Computed values

With RPBE//rev-vdW-DF2, we obtain for adsorbed MoF6 on Mo(321) with preadsorbed B at 16.2 atoms/nm² (lateral cell area: 1.11 nm²) (remark: the same calculation in rev-vdW-DF2 missed its lab check on clean surfaces; the search may have missed a lower arrangement of the layer) a binding energy to the surface (negative if bound) of -1.08 eV.

Calculations on N2O on Ru(0001) with 3.1 Me-amd nm⁻² preadsorbed (1.59 nm² cell, Me-amd: N,N'-dimethylacetamidinate) with rev-vdW-DF2 (remark: this method missed its lab check on clean surfaces) yield a binding energy to the surface (negative if bound) of -1.23 eV.

With rev-vdW-DF2, we obtain for the I adatom on N(CH3)2-precovered, Si-terminated TaSi2(10-12) (3.9 N(CH3)2 per nm²) (lateral cell area: 1.53 nm²) (remark: this method missed its lab check on clean surfaces) a binding energy to the surface (negative if bound) of -2.44 eV.

Calculations on HBr on the hydrogen-terminated diamond (111) surface (one H per top-layer C atom) (molecular adsorption, coverage 1.14 nm⁻²) with rev-vdW-DF2//r2SCAN+rVV10 (remark: not checked against measurements) yield a ΔE_ads (negative means binding) of -0.14 eV.

With optB88-vdW//rev-vdW-DF2, we obtain for AlH3(N(CH3)3) adsorbed on Al/Sc-terminated Al3Sc(111) precovered with 7.7 Br per nm² (lateral cell area: 1.16 nm²) (remark: the same calculation in rev-vdW-DF2 missed its lab check on clean surfaces; an adsorbed state may be short-lived; only a state on top of the layer, and a chemisorbed one may have been missed; it may split as it lands) a binding energy to the surface (negative if bound) of -0.53 eV.

With r2SCAN+rVV10, we obtain for O2 adsorbed on fluorinated rutile GeO2(110), with 5.6 terminal F and 5.6 bridging F per nm² (coverage 0.93 per nm², intact) (remark: not checked against measurements; depends on the slab's thickness) a ΔE_ads (negative means binding) of -0.13 eV.

With RPBE//rev-vdW-DF2, we obtain for atomic I adsorbed on Co/Si-terminated CoSi(100) precovered with 3.4 CO per nm² (1.17 nm² cell) (remark: the same calculation in rev-vdW-DF2 missed its lab check on clean surfaces) a binding energy to the surface (negative if bound) of -2.18 eV and an E_ads − E_ads(clean surface), positive if weaker of 0.01 eV.

With rev-vdW-DF2, we obtain for HBr* on Al-terminated D0₂₃ (tI16) ZrAl3(110) (remark: this method missed its lab check) a binding energy to the surface (negative if bound) of -0.31 eV.